r2SCAN meta-GGA predicts that Pd7Ge (Fm-3m) has a magnetic moment of 0.00 μB/atom.